amorphous phase of In-Ga-Zn-O with 2:2:1 cation stoichiometry, In atom (bonded to 6 O; 2.75 Å from the defect) at interstitial H (charge +1; as a hydroxyl; nearest metals In at 2.3 Å, In at 2.6 Å, In at 2.7 Å, In at 2.7 Å and Ga at 3.0 Å); HSE06 on r²SCAN geometries (remark: such values missed their lab check, which had only other elements; a learned potential made the glass; includes a lasting rearrangement of the glass; the sign means little, as η is near 1); quadrupole coupling constant C_Q of ¹¹⁵In: -141 MHz
pair of neutral Nb and Ba atoms in vacuum, lowest electronic state found, relative to the separate atoms; scalar-relativistic CCSD(T) (remark: not checked against measurements); interaction energy at a separation of 1.5 Å: 36.56 eV; interaction energy at a separation of 1.6 Å: 23.80 eV; interaction energy at a separation of 1.8 Å: 9.431 eV; interaction energy at a separation of 2 Å: 2.962 eV; interaction energy at a separation of 2.2 Å: 0.457 eV
wurtzite AlN alloyed with Sr and Zr at 25% and 25% of the cation sites, respectively, stress-free, one quasi-random Al24Sr12Zr12N48 cell; DFT (r2SCAN) (remark: the same calculation in r2SCAN+rVV10 missed its lab check); k_t²: 15.1 %
oxygen vacancy (V_O) in the vicinity of the β-Ga₂O₃(2̄01)/amorphous Al₂O₃ interface, 5.4 Å into the amorphous Al2O3 from interface 2, at a site bonded to 3 Al, Fermi level at the VBM of β-Ga2O3, against O2 molecules; hybrid DFT (HSE06) (remark: one site in one model; not checked against measurements); E_f (q = 0): 5.91 eV
the aqueous cleavage of the Si-O bond of Si(OSiH3)F2-OSiH3 (a cluster model of SiO2) by HF, 3 further explicit waters, etchant at 1 mol/L, associative path; PBE0-D3(BJ)/SMD//B3LYP-D4 (remark: this method missed its lab check; in ωB97M-V/SMD it lies below a neighboring minimum, so is no barrier from that side); ΔG‡(TS2, H transfer) measured from the separated reactants at 25 °C: 37.2 kJ mol⁻¹
the reaction Al(CH3)2Cl2* → Al(CH3)Cl2* + CH3* on Al/Sc-terminated Al3Sc(111); RPBE//rev-vdW-DF2 (remark: this method puts whole depositions too far uphill); ΔE_rxn (species adsorbed separately): -0.09 eV
surface reaction SiCl₃CH₃* → SiCl₂CH₃* + Cl* on the Si-terminated IrSi(011) surface (axes b < a < c); optB88-vdW//rev-vdW-DF2 (remark: the same calculation in rev-vdW-DF2 missed its lab check; further bonds break past the saddle); reaction barrier measured from the adsorbed reactant: 0.94 eV; saddle-point energy with respect to the gaseous reactant: 0.36 eV
single Y atom on freestanding pristine graphene; HSE06+rVV10 on r²SCAN+rVV10 geometries (remark: the same calculation in r2SCAN+rVV10 missed its lab check); adsorption energy at the most stable site, relative to the isolated atom (positive = bound): 1.69 eV; relative energy of the permeation transition state (reference: isolated atom): 7.57 eV
Ca₂SnGe₂ [P4/mbm, No. 127], r2SCAN structure; LAK; ballistic-limit conductance per cross-sectional area, current crossing the (001) plane: 0.237 ×10¹⁵ S/m²; ballistic-limit conductance per cross-sectional area, current crossing the (100) plane: 0.393 ×10¹⁵ S/m²; ballistic-limit conductance per cross-sectional area, current crossing the (110) plane: 0.388 ×10¹⁵ S/m²; ballistic-limit conductance per cross-sectional area, current crossing the (101) plane: 0.339 ×10¹⁵ S/m²; ballistic-limit conductance per cross-sectional area, current crossing the (111) plane: 0.359 ×10¹⁵ S/m²
Pd2As [P-62m], r2SCAN structure; r²SCAN + Boltzmann transport with a constant mean free path (remark: this method missed its lab check; the bands' parts of the mean Hall coefficient nearly cancel, so unequal scattering could change even its sign); ordinary Hall coefficient for B ∥ a and ωcτ ≪ 1 at 295 K (RH < 0 for electrons): 0.139 ×10⁻¹⁰ m³/C; low-field ordinary RH (295 K, H ∥ c): 0.367 ×10⁻¹⁰ m³/C; orientationally averaged weak-field ordinary Hall coefficient at 295 K: 0.215 ×10⁻¹⁰ m³/C
Ge–O bond cleavage in Ge(OH)₃-OGe(OH)₃ (a cluster model of GeO₂) by NH₃ in aqueous solution, 3 further explicit waters, etchant at 1 mol/L, associative path; PBE0-D3(BJ)/SMD//B3LYP-D4 (remark: this method missed its lab check); Gibbs energy ΔG at 25 °C of the third intermediate (an adduct) referenced to infinitely separated reactants: 39.4 kJ mol⁻¹; ΔG‡ of TS4 (Ge–O bond scission) measured from the separated reactants at 25 °C: 40.5 kJ mol⁻¹; free energy of the product complex with respect to the isolated reactants at 25 °C: 7.4 kJ mol⁻¹
SiCl₃N(C(CH₃)(NCH₃))(CH₃)* → Me-amd* + SiCl₃* on the Si-terminated NiSi₂(111) surface, Me-amd: N,N'-dimethylacetamidinate; RPBE//rev-vdW-DF2 (remark: only an estimate, as no saddle converged); saddle-point energy with respect to the gaseous reactant: 2.05 eV
otherwise Cl-covered Si(001)-2×1 with rebonded SB steps, reaction H* + H* → H2(g) (recombinative desorption) at two neighbouring rebonded atoms at a step's foot (Ge-H and Ge-H), 4.73 nm² cell; rev-vdW-DF2//r²SCAN+rVV10 (remark: r2SCAN+rVV10 missed its lab check on barriers; a state with two lone dangling bonds may have a lower, spin-polarized form; its electronic state is in doubt); reverse reaction barrier relative to the adsorbed product state: -0.05 eV
amorphous oxide of In and Zn in the atomic ratio 1:5, Zn atom (bonded to 3 O and 1 H; to 4 O without the defect; 1.66 Å from the defect) at interstitial H (charge -1; as H on metal; nearest metals Zn at 1.6 Å, Zn at 1.7 Å, Zn at 2.7 Å, Zn at 2.7 Å and Zn at 2.8 Å); DFT (r2SCAN) (remark: such values missed their lab check; a learned potential made the glass; usually not the lowest form at this charge); ⁶⁷Zn NQCC (C_Q): 20.2 MHz; electric field gradient asymmetry parameter: 0.63
silicon carbide [P6₃mc, No. 186], Pb_Si at the (4,1) SF on (0001), 4H polytype, Zhdanov numbers counted towards the Si face, charge 0; PBEsol on rescaled r²SCAN geometries (VASP) (remark: not checked against measurements); segregation energy at the site closest to the fault plane (relative to the bulk hexagonal site, negative if bound): 0.045 eV; segregation energy at the most stable site near the fault (relative to the bulk hexagonal site, negative if bound): -0.002 eV
cubic Y2O3 [Ia-3], N on O's site, charge +2, spin 1/2, about C1 symmetry, nucleus: O with 4 Y at 2.17 to 2.35 Å, 4.65 Å from the atom with the most spin; r²SCAN on HSE06 geometries; CQ(¹⁷O): -0.89 MHz; net spin within the atom's Voronoi cell: 0.009 electrons
clean Si(100)-p(2×2) surface with asymmetric dimers, Si atom (bonded to 2 H and 2 N, and to Si of the surface) of intact adsorbed SiH2(NMe2)2, coverage 0.85 per nm²; r²SCAN ΔSCF on r²SCAN+rVV10 geometries (remark: not checked against measurements; partly dissociated, with a bond stretched by over 18%); core-level Si 2p3/2 binding-energy shift (relative to Si bonded to 2 H and 2 N in gaseous SiH2(NMe2)2): -0.75 eV; initial-state part of the Si 2p3/2 shift (relative to Si bonded to 2 H and 2 N in gaseous SiH2(NMe2)2): 1.89 eV; final-state (screening) part of the Si 2p3/2 shift (relative to Si bonded to 2 H and 2 N in gaseous SiH2(NMe2)2): -2.64 eV
amorphous InGaZnO₄, Zn atom (bonded to 4 O; 3.64 Å from the defect) at interstitial H (charge -1; as a hydroxyl; nearest metals Zn at 2.3 Å, Zn at 2.5 Å, Zn at 2.6 Å, In at 2.7 Å and Ga at 3.3 Å); HSE06 on r²SCAN geometries (remark: such values missed their lab check; a learned potential made the glass; it may ionize in a larger cell; metals trap two of the electrons, and in HSE06 such forms are almost never as stable as charge +1); ⁶⁷Zn NQCC (C_Q): 17.2 MHz
amorphous In-Ga-Zn oxide (In:Ga:Zn = 5:1:6), O atom (bonded to 1 In and 3 Zn at 1.93 to 2.19 Å), defect-free, quenched sample 1; DFT (r2SCAN) (remark: such values missed their lab check; a learned potential made the glass); oxygen-17 quadrupolar coupling C_Q: -2.42 MHz; electric field gradient asymmetry parameter: 0.57
P42/nmc ZrO₂ containing 12.5 cation% Gd, 6.25 cation% Ce and compensating vacancies on 3.12% of O sites, stress-free, one quasi-random Zr26Gd4Ce2O62 cell; r²SCAN+rVV10 (remark: not checked against measurements); shortest pseudocubic lattice parameter: 5.151 Å; second-longest pseudocubic lattice parameter: 5.169 Å; longest pseudocubic lattice parameter: 5.195 Å
OH-terminated α-cristobalite SiO₂(101) bearing 4.9 single Si–OH groups per square nanometer, Mo atom (in C6H16MoN3; bonded to 3 N, and to O of the surface) of the adsorbed product of the step O-Mo(NtBu)2(NMe2)* → O-Mo(NtBu)(NMe2)(NH)* + Me2C=CH2 (earlier: Mo(NtBu)2(NMe2)2 binds at O-H and loses NMe2 as HNMe2), coverage 0.61 per nm²; HSE06 ΔSCF on r²SCAN+rVV10 geometries (remark: not checked against measurements; the product may have lower forms; less sure for a transition metal in a compound); core-level Mo 3d5/2 binding-energy shift (relative to Mo bonded to 4 N in gaseous Mo(NtBu)2(NMe2)2): 1.39 eV
H on O's site in a stack of monoclinic HfO2(010) between Mo(110) electrodes, 1.8 Å from the electrode's outer plane at interface 1, at a site bonded to 2 Hf + 2 Mo, 9.4×10¹³ per cm²; LAK (remark: one site in one model; the defect moves or rebonds away from this site; only its sign was checked against measurements); shift of the metal/oxide barrier for electrons (positive toward higher effective work function): 0.01 eV
rearranged, initially bare monoclinic HfO₂(001) surface at an adsorbed HF coverage of 5.7 nm⁻², 1.05 nm² cell; HSE06//r²SCAN+rVV10 (remark: a rebuilt layer, which a real surface needn't reach); valence band maximum of the slab's upper half relative to vacuum: -8.68 eV; LUMO level of the upper half of the slab relative to vacuum: -2.49 eV
CO(ads) on CoSi₂(110), mixed Co–Si termination, 1.21 nm² cell; harmonic free energies on optB88-vdW//rev-vdW-DF2 (remark: not checked against measurements; rough, and ignores reactions); equilibrium surface coverage at 200 °C under 10 Pa of CO: 4.9 per nm²; equilibrium surface coverage at 300 °C under 10 Pa of CO: 4.9 per nm²; equilibrium surface coverage at 400 °C under 10 Pa of CO: 4.9 per nm²